| formula | system | functional | remark | ¹⁷O quadrupolar coupling constant C_Q [MHz] | electric-field-gradient (EFG) asymmetry η |
|---|---|---|---|---|---|
| InGaZnO4 (amorphous, quench rate = 3 K/ps) | O atom (bonded to 2 In and 2 Zn at 1.97 to 2.17 Å), pristine structure from quench run 7 | r2SCAN | such values missed their lab check; a learned potential made the glass | 1.85 | 0.58 |